Calculated properties

Measurements on unstrained Si (phase not stated) find an electron mass of 0.19 m_e (smallest effective mass).
Q: What does r2SCAN meta-GGA give for elemental silicon (Si) [C2/m] ((010) biaxial strain, ε = +2.4%)?
A: The electron effective mass m* is 0.28 mₑ.

Task: estimate the r2SCAN+D3(BJ) result for C10H6S2 [P-1].
Answer: electron effective mass m* 1.50 mₑ

Q: What does r2SCAN meta-GGA give for Rb2InBr4Cl [I4mm]?
A: The electron effective mass m* is 0.53 mₑ.

Q: What does DFT-LDA give for Ca2GeS4 [P2_1/m]?
A: The electron effective mass m* is 0.65 mₑ.

Q: What does r2SCAN meta-GGA give for K2Cu3Br5 [C2/m]?
A: The electron effective mass m* is 0.32 mₑ.

Q: What does DFT-LDA give for ZnSn2O3 [P4mm]?
A: The electron effective mass m* is 0.87 mₑ.

Q: What does rev-vdW-DF2 give for Bi2CdS4 [R-3m] (ε_[1-100] = +0.75%, uniaxial)?
A: The electron effective mass m* is 0.21 mₑ.

Task: estimate the SCAN result for YDS (Y2Si2O7) [Fd-3m] (ε_[110] = -1%, uniaxial) (remark: doubtful).
Answer: electron effective mass m* 1.31 mₑ

Task: estimate the r2SCAN meta-GGA result for CuMgP [P4/nmm].
Answer: electron effective mass m* 0.47 mₑ

Q: What does EV93 give for CsCl-type caesium bromide [Pm-3m] ((110) biaxial strain, ε = -0.8%)?
A: The electron effective mass m* is 0.35 mₑ.

Task: estimate the HSE06 hybrid DFT result for LiCd2InSe4 [I-42m].
Answer: electron effective mass m* 0.17 mₑ

Q: What does rVV10 give for ZrCu2O3 [P2_1/m]?
A: The electron effective mass m* is 0.97 mₑ.